Computed values

1. pyrochlore iridate Y2Ir2O7: r2SCAN+rVV10 density ρ 8.60 g/cm³, formation energy ΔEcp relative to the most competing phases -29 meV/atom, cohesive energy Ec 6.33 eV atom⁻¹, density of states at the Fermi level 0.25 per eV per atom
2. (210) intermetallic MnPd2 surface (space group Pnma, orthorhombic), slab: large: DFT-r2SCAN S adsorption energy (r2SCAN) -1.51 eV
3. AgCuZnSiTe4 (space group I-4), (110) surface: DFT-r2SCAN (remark: on (110), next to Cu, Te and Zn) r2SCAN final-state (FS) energy of H2 split into neighbouring adsorbates 0.25 eV
4. (101) Cs2TcI4Cl2 surface (space group I4/mmm, tetragonal): the study of adsorption in HSE06+D4 (starting from r2SCAN+rVV10's structures) adsorption energy E_ads of CO calculated using HSE06 with the D4 dispersion correction -0.19 eV
5. double perovskite LiLa2MoO6: DFT-r2SCAN ΔEf -3.0 eV atom⁻¹
6. Mg3V2O8 (space group Cmce), Sn on V's site: r2SCAN, against HSE06's band edges acceptor charge transition level referenced to the VBM 2.02 eV, depth of the defect's deepest level from the nearer band edge 2.02 eV, defect-related photoluminescence (PL) peak energy 1.94 eV, classical capture barrier 0.95 eV
7. CuBC4N4 (space group P-43m): r2SCAN+rVV10 ΔEf 0.2 eV atom⁻¹
8. SbSiTe3 (space group R-3), (0001) surface: band alignment (HSE06, as a correction to r2SCAN+rVV10) CBM energy above the H⁺/H₂ level at pH 7 (HSE06) 0.37 eV, VBM offset below the O₂/H₂O redox level at pH 7 (HSE06) -0.88 eV, limiting overpotential available for splitting neutral water on the most stable crystal face at the HSE06 level -0.88 eV
9. silver zinc gallium selenide (AgZnGaSe3) (space group Cm, monoclinic): DD-r2SCANH with spin-orbit coupling calculated band gap Eg 1.4 eV
10. rubidium copper telluride (RbCuTe3) (space group P2_1/c, monoclinic), (10-1) slab: r2SCAN+rVV10 specific surface energy 0.3 J m⁻²
11. Cd24Zn7CoO32 (space group Cm): DFT-HSE06 calculated band gap Eg 0.0 eV
12. calcium zirconium titanium oxide (Ca24ZrTi3O32) (space group Pm-3m, cubic), (111) slab: DFT-r2SCAN specific surface energy 1.8 J m⁻²
13. Y2ZrO5 (space group P21/c): DFT-r2SCAN atomic volume 16 Å3/atom
14. barium titanium niobium oxide (Ba8Ti3Nb4O24) (space group P-3m1, trigonal): DFT-r2SCAN bulk modulus B 132 GPa
15. (0001) RbSnIO6 surface (space group P6_322, hexagonal): DFT-r2SCAN valence band maximum below the vacuum level 5.3 eV
16. strontium chromium fluoride (SrCrF4) (space group I4/mcm, tetragonal): DFT-HSE06 calculated band gap Eg 4.3 eV